DFT results

At the r2SCAN level, Ca2LaSnO (space group P4/mmm) shows an interband ε_2 at 0.5 eV of 19, an interband ε_2 at 0.75 eV of 15, an interband ε_2 at 1 eV of 12, an interband ε_2 at 1.25 eV of 4.6, an interband ε_2 at 1.5 eV of 3.9 and an interband ε_2 at 2 eV of 8.1.

At the r2SCAN level, Sc₂Pd₂Au (space group C2/c) shows an interband ε_2 at 0.5 eV of 75, an interband ε_2 at 0.75 eV of 48, an interband ε_2 at 1 eV of 29, an interband ε_2 at 1.25 eV of 22, an interband ε_2 at 1.5 eV of 20 and an interband ε_2 at 2 eV of 14.

According to r2SCAN, SrRh4P2 (space group P42/mnm) has an interband ε_2 at 0.5 eV of 47, an interband ε_2 at 0.75 eV of 37, an interband ε_2 at 1 eV of 32, an interband ε_2 at 1.25 eV of 30, an interband ε_2 at 1.5 eV of 35 and an interband ε_2 at 2 eV of 28.

At the r2SCAN level, Y₂PdGa (space group P4/mmm) shows an interband ε_2 at 3 eV of 9.8 and an interband ε_2 at 5 eV of 8.0.

At the r2SCAN level, YAu₂In₂ (space group Pmmn) shows an interband ε_2 at 3 eV of 12 and an interband ε_2 at 5 eV of 4.5.

At the r2SCAN level, La₂PtAl₃ (space group R3̄m) shows an interband ε_2 at 0.5 eV of 52, an interband ε_2 at 0.75 eV of 57, an interband ε_2 at 1 eV of 52, an interband ε_2 at 1.25 eV of 41, an interband ε_2 at 1.5 eV of 30 and an interband ε_2 at 2 eV of 22.

At the r2SCAN level, ScZr₅Zn₄ (space group P4/mmm) shows an interband ε_2 at 0.5 eV of 65, an interband ε_2 at 0.75 eV of 45, an interband ε_2 at 1 eV of 36, an interband ε_2 at 1.25 eV of 25, an interband ε_2 at 1.5 eV of 23 and an interband ε_2 at 2 eV of 25.

At the r2SCAN level, SrCuSi₂ (space group P2₁/m) shows an interband ε_2 at 3 eV of 14 and an interband ε_2 at 5 eV of 7.8.

At the r2SCAN+rVV10 level, Sr₃Ag₄Sb₄ (space group Immm) shows an interband ε_2 at 0.5 eV of 5.5, an interband ε_2 at 0.75 eV of 3.7, an interband ε_2 at 1 eV of 6.3, an interband ε_2 at 1.25 eV of 6.8, an interband ε_2 at 1.5 eV of 7.7 and an interband ε_2 at 2 eV of 10.

According to r2SCAN, Ba5Pb3 (space group I4/mcm) has an interband ε_2 at 0.5 eV of 8.5, an interband ε_2 at 0.75 eV of 11, an interband ε_2 at 1 eV of 13, an interband ε_2 at 1.25 eV of 12, an interband ε_2 at 1.5 eV of 16 and an interband ε_2 at 2 eV of 18.

According to r2SCAN, La₃Os (space group Pnma) has an interband ε_2 at 0.5 eV of 95, an interband ε_2 at 0.75 eV of 57, an interband ε_2 at 1 eV of 43, an interband ε_2 at 1.25 eV of 34, an interband ε_2 at 1.5 eV of 26 and an interband ε_2 at 2 eV of 21.

At the r2SCAN level, PaTcIn (space group C2/m) shows an interband ε_2 at 0.5 eV of 53, an interband ε_2 at 0.75 eV of 40, an interband ε_2 at 1 eV of 34, an interband ε_2 at 1.25 eV of 27, an interband ε_2 at 1.5 eV of 30 and an interband ε_2 at 2 eV of 24.